Calculated properties

HSE12+SOC run on Nb3VN4(11-20) surface (P3m1), 6.2 Å film finished: computed VBM–CBM gap = 0.65 eV
PET-OMat-S (machine-learned potential) run on Co6NiGe4 (P3m1), neutral missing Ge atom (VGe) (next to 10 Co), 33-atom cell, from the pure elements finished: energy of formation = 1.41 eV